Computed values

Q: What does hybrid DFT (HSE06) give for SrLaAg2Ge2 (space group P-3m1) (remark: doubtful: it relaxed to a cell whose proportions differ from the given one's by over 8%)?
A: The elastic constant C33 is 60.60 GPa, the elastic constant C44 is 30.66 GPa, the Poisson's ratio (Hill average) is 0.256, the longitudinal speed of sound in a polycrystal is 3.885 km/s, the transverse speed of sound in a polycrystal is 2.224 km/s and the elastic Debye temperature is 252.1 K.

Task: estimate the GFN1-xTB (tight binding) result for ordered AlP0.75Sb0.25 (space group R3m).
Answer: volume 22.2 Å³ per atom

Task: estimate the DFT (LDA) result for CsCO3 (space group R-3c) (remark: doubtful: it includes the strain energy of another functional's geometry).
Answer: formation energy -1.55 eV per atom

Q: What does DFT-PBEsol give for AgAuIn2 (space group Amm2)?
A: The lowest optical phonon at the zone centre (negative if imaginary) is 46.24 cm⁻¹.

Q: What does DFT (r2SCAN) give for Ta2V2WMn (space group P4mm)?
A: The formation energy is -0.04 eV per atom.

Task: estimate the WC result for Ti2GaN (space group R3m).
Answer: density of states within about 0.2 eV of the Fermi level 0.470 states/eV per atom and mean Fermi velocity 3.301 10⁵ m/s

Q: What does LAK give for L12 TiPd3 (space group Pm-3m) (+1.5% uniaxial strain along [111])?
A: The energy relative to the unstrained cell is 2.617 meV/atom and the uniaxial stress, positive in tension is 3.566 GPa.

Q: What does hybrid DFT (HSE06) give for CsAuMgTe2 (space group Cmme) ((010) plane strained biaxially by -3%)?
A: The lattice constant a is 6.785 Å, the lattice constant b is 15.83 Å, the lattice constant c is 6.637 Å, the density is 5.678 g/cm³, the mean distance to the nearest neighbour is 2.904 Å and the shortest distance from Te to its first shell of neighbours is 2.592 Å.